Computed values

compound  symmetry  system  method  remark  result
scandium-doped HfO2 in the polar Pca2_1 phase, Sc on 12.5% of cation sites with compensating V_O on 3.12% of O sites  -  ε = +2% (biaxial), (111) film, Hf28Sc4O62 SQS supercell, uniform P reversal, spacer and polar layers trading places  DFT (PBEsol)  not checked against measurements  ferroelectric switching barrier 47.9 meV per formula unit; end-point energy difference of the switching path (final minus initial) at fixed dopant arrangement 26.5 meV per formula unit; ½ΔP on switching, c-axis component 42.3 μC/cm2
α-Al2O3  -  Si at an interstitial site, q = +2, without phonon-carrier scattering, orientational average  PBEsol (partly with r²SCAN force constants) + T-matrix and Boltzmann transport  the same calculation in r2SCAN missed its lab check on dopants that give free carriers; the defect's scattering is probably a little low  defect concentration for a 10% reduction in lattice thermal conductivity at 300 K 1.6e+19 cm⁻³; defect concentration for a 50% reduction in lattice thermal conductivity at 300 K 2.4e+20 cm⁻³
single H trapped at an O vacancy in amorphous In–Ti–O with an In:Ti cation ratio of 5:1  -  site-averaged  DFT (r2SCAN)  a learned potential made the glass; not checked against measurements; in r2SCAN it would probably ionise first at some sites  minimum barrier for a single hop converting M–H to hydroxyl, q = +1 1.11 eV; lowest elementary-step migration energy of metal-bound H to another metal, charge +1 1.41 eV
rock-salt PbS  -  N substituting for S  hybrid DFT (HSE06)  this method missed its lab check  maximum stable charge state, q_max 0.00 e; lowest value of q among the stable charge states -1 e
isolated Zn(ads) at step B (triangular microfacet) of Au(111)  -  -  transition-state theory on PBEsol with r²SCAN+rVV10's prefactor  the same calculation in r2SCAN+rVV10 missed its lab check on barriers; only a scale, as the barrier is under 3 kT  terrace diffusion hop rate per path at 250 °C 1.4e+11 s⁻¹; terrace diffusion hop rate per path at 400 °C 2.5e+11 s⁻¹
wurtzite AlN  -  Co substituting for Al, spin-3/2 defect with charge -1 in a roughly C_3v configuration  r²SCAN on HSE06 geometries  -  net unpaired spin on all aluminum atoms combined 0.07 electrons; net unpaired spin on all cobalt atoms combined 2.54 electrons; net unpaired spin on all nitrogen atoms combined 0.38 electrons
Ga-Zn-O in the amorphous phase (Ga:Zn at. ratio 1:5)  -  Zn atom (bonded to 4 O at 1.92 to 2.06 Å), defect-free quenched configuration #4  HSE06 on r²SCAN geometries  such values missed their lab check; a learned potential made the glass  QCC C_Q for Zn-67 -14.1 MHz
the transition state of the gas-phase reaction CoCp(CO)2 + SiH(OSiH3)3 → CoH(CO)2 + Si(OSiH3)3(cyclo[CHCHCHCHCH])  -  triplet path; second reactant: a molecular model of a hydride; surface modeled: silica  ωB97X-D3(BJ)  -  Si-C distance (forming bond) 2.19 Å; Mayer bond order of the incipient Si···C bond 0.58
gaseous IrO2H2  -  name: dihydridodioxoiridium  G0W0@ωB97X-D3(BJ)//ωB97X-D3(BJ)  not checked against measurements  binding energy of occupied level 13, counted from the highest, with levels of like energy grouped 15.8 eV; binding energy of occupied level 14, counted from the highest, with levels of like energy grouped 15.9 eV; binding energy of occupied level 15, counted from the highest, with levels of like energy grouped 16.4 eV; binding energy of occupied level 16, counted from the highest, with levels of like energy grouped 28.6 eV; binding energy of occupied level 17, counted from the highest, with levels of like energy grouped 29.5 eV; binding energy of occupied level 18, counted from the highest, with levels of like energy grouped 30.3 eV
4H-SiC  -  vanadium substituting for Si, 4H polytype, charge -1, spin 1, on the quasi-cubic site of Si, about C3v symmetry, nucleus: Si with 4 C at 1.84 to 1.90 Å, 3.09 Å from the atom with the most spin, mean of 6 alike  PBEsol on HSE06 geometries  -  N↑ − N↓ in the atom's Voronoi cell 0.014 electrons
Ga-Zn-O in the amorphous phase (Ga:Zn at. ratio 5:1)  -  nearest metal to an H on metal at an O vacancy holding one H (charge +1)  LAK ΔSCF on r²SCAN geometries  not checked against measurements; a learned potential made the glass; some sites include a lasting rearrangement of the glass  1σ of the Ga 2p CLS (N = 24 sites with Ga as that atom) 0.30 eV
Cu3Al  Pmmn  free-standing 1.34 nm thick (001) film, with the a axis shorter than b, 12 atomic layers, both faces Al/Cu-terminated and cut 0.77 Å above the next Cu layer, 300 K, current along [100]  PBEsol on rescaled r²SCAN geometries  not checked against measurements  width-normalized ballistic conductance 15.1 G₀/nm; specific ballistic conductance G_b/A 0.875 ×10¹⁵ S/m²; (G_bal/A)/(G_bal/A)_bulk 0.829; conductivity normalised by its bulk value at the same constant τ 0.798
Si(100)-(2×1) with every dimer capped by one NH2 and one H, the NH2 groups aligned on one side of the row  -  surface Si atom (bonded to 3 Si, and to Ru of the adsorbate; 4.4 Å below the adsorbate-free surface's top heavy atom) beside reacted RuO4 (split into ORu (on Si) and 3 × O (on Si)), coverage = 0.85/nm2  HSE06 ΔSCF on r²SCAN+rVV10 geometries  its lab check passed, but had no case like this; other products may be lower  Si 2p3/2 core-level binding energy (CLBE, from the surface's pre-adsorption vacuum level, aligned to one measured peak) 103.42 eV; XPS chemical shift of Si 2p3/2 from the substrate component 0.07 eV
(101) surface of α-cristobalite SiO2 with 4.9 Q³ silanols/nm²  -  band of the C-C stretch of CH2 bonded to two C (mixed with the bend of CH bonded to two C and Ir; the 4th highest in wavenumber of 4 such; one mode per cell) at the reacting site after the step O-H* + Ir(EtCp)(cod) → O-Ir(cod)* + EtCpH (cod = 1,5-cyclooctadiene), computational cell 1.6 nm² in area  rev-vdW-DF2  the product may have lower forms  avg. bond length (stretching bonds) 1.526 Å
RuAl  Pm-3m  Cu-O pair (Cu on Ru's site and interstitial O), CsCl-type structure, 108-site supercell  DFT (r2SCAN)  not checked against measurements; the interaction reaches far, so further shells and periodic images may matter; only an order of magnitude, with no vibrational entropy  log10 of the equilibrium association constant K = [XY]/([X][Y]) in dilute solution at 100 °C (pair and free-solute concentrations per host atom) 1.8; log10 of the equilibrium association constant K = [XY]/([X][Y]) in dilute solution at 400 °C (pair and free-solute concentrations per host atom) 1.4
rock salt AlN with As on 2.08% of the anion sites  -  stress-free, Al48N47As cell  HSE06 on r²SCAN+rVV10 geometries  not checked against measurements  VBM relative to wurtzite, aligned at the anions 0.28 eV; CBM relative to wurtzite CBM (aligned at the anions) 0.93 eV